DFT results

WN (space group P63/mmc)
functional: DFT-r2SCAN
near-Fermi-level density of states (DOS, window half-width ≈ 0.4 eV): 0.332 states/eV per atom